Simulation summary

We ran r2SCAN on trigonal Na7LuSeS (P3m1, #156) and found that its density is 2.23 g/cm³, its energy above competing phases is 50 meV/atom, its cohesive energy is 2.49 eV/atom and its states at Fermi level is 0.32 per eV per atom.
We ran r2SCAN on trigonal Hf4ZrAl3C7 (P3m1, #156) and found that its density is 8.77 g/cm³, its energy above competing phases is 87 meV/atom, its cohesive energy is 7.07 eV/atom and its states at Fermi level is 0.12 per eV per atom.
We ran PBEsol on NiCuSi4 (P4/mmm) and found that its density is 4.68 g/cm³, its energy above competing phases is 101 meV/atom and its states at Fermi level is 0.36 per eV per atom.
We ran rev-vdW-DF2 on rhombohedral CaHf2O2N2 (R-3m, #166) and found that its density is 7.57 g/cm³.
When orthorhombic Mn4B4H (Pmm2, #25) is calculated with r2SCAN, the density is 6.26 g/cm³, the energy above competing phases is 113 meV/atom, the cohesive energy is 4.75 eV/atom and the states at Fermi level is 0.29 per eV per atom.
We ran r2SCAN on tetragonal Zr5ReOs4 (P4/m, #83) and found that its density is 13.26 g/cm³, its energy above competing phases is 2 meV/atom, its cohesive energy is 7.36 eV/atom and its states at Fermi level is 0.24 per eV per atom.
When tetragonal Fe4RuSi5 (P4/mmm, #123) is calculated with r2SCAN, the density is 7.26 g/cm³ and the energy above competing phases is 43 meV/atom.
We ran r²SCAN+rVV10 on trigonal YAgS2 (P-3m1, #164) and found that its density is 5.10 g/cm³, its energy above competing phases is 40 meV/atom and its cohesive energy is 4.95 eV/atom.